DFT results

[r2SCAN+rVV10] GdBrF (space group No. 186) (remark: the magnetic order is undecided): net magnetic moment = 2.67 μB per atom
[r2SCAN+U] strontium yttrium vanadium oxide (Sr8YV3O16) (space group No. 83): net magnetic moment = 0.00 μB per atom
[r2SCAN+rVV10] Fe2SeS2 (space group No. 14): net magnetic moment = 0.00 μB per atom
[r2SCAN+rVV10] sodium gold indium arsenide (Na2AuInAs2) (space group No. 11): net magnetic moment = 0.00 μB per atom
[r2SCAN+rVV10] copper hafnium oxide (Cu4HfO4) (space group No. 54): net magnetic moment = 0.00 μB per atom
[r2SCAN+rVV10] VCu2Bi intermetallic (space group No. 14): net magnetic moment = 0.00 μB per atom
[r2SCAN+U] strontium copper manganese oxide (SrCuMn2O5) (space group No. 13): net magnetic moment = 0.00 μB per atom
[DFT (r2SCAN)] LiBe4H3(BH4)6 (space group No. 81): net magnetic moment = 0.00 μB per atom
[DFT (r2SCAN)] CoSn (space group R-3m) (remark: the magnetic order is undecided): net magnetic moment = 0.80 μB per atom
[r2SCAN+rVV10] CsZr3F13 (space group P-3m1): net magnetic moment = 0.00 μB per atom
[DFT (r2SCAN)] Ba2Si(BF4)2F6 (space group No. 1): net magnetic moment = 0.00 μB per atom
[r2SCAN+U] iron vanadium oxide (Fe3V2O8) (space group No. 64) (remark: the magnetic order is undecided): net magnetic moment = 0.92 μB per atom
[r2SCAN+U] ZnNi2GeO5 (space group C2): net magnetic moment = 0.00 μB per atom
[DFT (r2SCAN)] vanadium chromium arsenide (VCr2As3) (space group No. 193): net magnetic moment = 0.00 μB per atom
[DFT (r2SCAN)] Ba2CuInS4 (space group P21/m): net magnetic moment = 0.00 μB per atom
[r2SCAN+rVV10] zirconium tungsten sulfide (ZrWS5) (space group No. 7): net magnetic moment = 0.00 μB per atom
[r2SCAN+rVV10] zirconium tantalum vanadium selenide (ZrTaV2Se6) (space group No. 173): net magnetic moment = 0.00 μB per atom
[DFT (r2SCAN)] Ru2Cu3 intermetallic (space group No. 12): net magnetic moment = 0.00 μB per atom
[r2SCAN+rVV10] NiZnAsBr (space group No. 156): net magnetic moment = 0.00 μB per atom
[DFT (r2SCAN)] KLiMn5Cu2As5 (space group No. 115): net magnetic moment = 0.00 μB per atom
[r2SCAN+U] iron aluminum oxide (FeAlO3) (space group No. 161): net magnetic moment = 0.00 μB per atom [expt.: FeAlO3 (orthorhombic, Pna21): saturation moment per atom 0.08 μB (powder, approximate, spontaneous magnetization per Fe)]
[r2SCAN+rVV10] potassium gold telluride (KAuTe) (space group No. 194): net magnetic moment = 0.00 μB per atom
[r2SCAN+rVV10] GeSe2 (germanium diselenide) (space group No. 12): net magnetic moment = 0.00 μB per atom
[r2SCAN+rVV10] NiN2O2F4 (space group C2/m): net magnetic moment = 0.00 μB per atom
[r2SCAN+U] yttrium nickel oxide (Y3NiO6) (space group No. 2): net magnetic moment = 0.00 μB per atom
[DFT (r2SCAN)] Eu3Dy2Si3 (space group I4/m) (remark: 4f moments left out): net magnetic moment = 0.00 μB per atom
[DFT (r2SCAN)] Be2InSi2N5 (space group No. 4): net magnetic moment = 0.00 μB per atom
[r2SCAN+U] MgTi3O4 (space group Pnma): net magnetic moment = 0.00 μB per atom
[hybrid DFT (HSE06)] CoSiO4 (space group No. 82): net magnetic moment = 0.00 μB per atom
[HSE06+D3] ordered GeSe0.8S0.2 (space group No. 12): net magnetic moment = 0.00 μB per atom
[r2SCAN+rVV10] ordered Ta0.5Nb0.5Sb (space group No. 139): net magnetic moment = 0.00 μB per atom
[DFT (r2SCAN)] Cu3Au-type MnNi3: net magnetic moment = 1.39 μB per atom [expt.: saturation moment per atom 1.02 μB (Cu3Au type (L1_2))]